According to DFT-r2SCAN, Ca3N6Ti2V in P-1, no. 2 has a bulk modulus of 132 GPa.
According to DFT-r2SCAN, YFe2Co2Cu in Amm2 has a bulk modulus of 129 GPa.
At the DFT-r2SCAN level, Au2C9Ta11 in R-3m, no. 166 shows a bulk modulus of 284 GPa.
At the DFT-r2SCAN level, K2O9Se2V in Cc, no. 9 shows a bulk modulus of 29 GPa.
According to DFT-r2SCAN, VCo2Pt in Pmmn has a bulk modulus of 191 GPa.
At the r2SCAN+U level, AsFe3O6 in R3, no. 146 shows a bulk modulus of 28 GPa.
At the r2SCAN+rVV10 level, RuSe2 in Pa-3 shows a bulk modulus of 155 GPa.
According to DFT-r2SCAN, Al2Ge2O7 in P-1 has a bulk modulus of 226 GPa.
At the DFT-r2SCAN level, Sm2MoMn3Si4 in P-4m2 shows a bulk modulus of 102 GPa.
At the r2SCAN+U+rVV10 level, Co5NiO12 in C2/m, no. 12 shows a bulk modulus of 81 GPa.
At the r2SCAN+U level, FeO7SbSr3 in I4mm, no. 107 shows a bulk modulus of 120 GPa.
At the DFT-r2SCAN level, Ni6TaW in Pmm2, no. 25 shows a bulk modulus of 258 GPa.
According to DFT-r2SCAN, AgNi2Y6 in Immm, no. 71 has a bulk modulus of 59 GPa.
At the DFT-PBEsol level, InTi in P4/mmm, no. 123 shows a bulk modulus of 110 GPa.
At the r2SCAN+U level, CoO4Zn3 in Pmc21, no. 26 shows a bulk modulus of 149 GPa.
According to r2SCAN+rVV10, Hg4NaSbTe3 in R3, no. 146 has a bulk modulus of 24 GPa.
According to r2SCAN+U, CrO4Ti in I-4, no. 82 has a bulk modulus of 217 GPa.
According to r2SCAN+rVV10, Bi2GeSe4 in R-3m has a bulk modulus of 38 GPa.
According to DFT-r2SCAN, Ga2H4K3MnO10 in P1, no. 1 has a bulk modulus of 24 GPa.
At the DFT-r2SCAN level, C4CrSc3 in P63/mmc, no. 194 shows a bulk modulus of 172 GPa.
At the DFT-PBEsol level, Co2Ga5Li2Rh2 in Cmcm, no. 63 shows a bulk modulus of 141 GPa.
At the DFT-PBEsol level, LiMg2N8Ti4V in P-4m2, no. 115 shows a bulk modulus of 240 GPa.
At the r2SCAN+U level, CaV3O7 in Pnma shows a bulk modulus of 59 GPa.
At the r2SCAN+U level, O5V3 in P2/c, no. 13 shows a bulk modulus of 210 GPa. In experiments on O5V3 (P2/c), the bulk modulus is 269 GPa (single crystal, isothermal, linear PV fit, diamond anvil cell XRD).
According to r2SCAN+U, CrO7P2 in P21/c, no. 14 has a bulk modulus of 84 GPa.
According to DFT-r2SCAN, AlO8RbSe2 in P-3, no. 147 has a bulk modulus of 29 GPa.
According to r2SCAN+U, O3Ti2 in C2/c, no. 15 has a bulk modulus of 181 GPa. In experiments on O3Ti2 (α-Al2O3 type, R-3c), the bulk modulus is 206.44 GPa (296 K, isothermal, Hill average of single-crystal constants, ultrasonic pulse).
According to DFT-r2SCAN, Fe4Ga2O9 in C2/m, no. 12 has a bulk modulus of 168 GPa.
According to DFT-r2SCAN, Heusler Co2FeSn has a bulk modulus of 182 GPa.
According to DFT-r2SCAN, CdPo in Pnnm, no. 58 has a bulk modulus of 19 GPa.
At the DFT-r2SCAN level, AsFeGe2 in R3m, no. 160 shows a bulk modulus of 66 GPa.
According to DFT-r2SCAN, C8FeTi5V2 in I4/mmm, no. 139 has a bulk modulus of 275 GPa.